DFT results

We ran ωB97X-D3(BJ) on the transition state for the gas-phase silylation reaction HfCl4 + Si2Cl6 → Hf(SiCl3)Cl3 + SiCl4 (singlet path) and found that its length of the forming Si–Cl bond is 2.10 Å and its Mayer bond order of the forming Si-Cl bond is 1.00.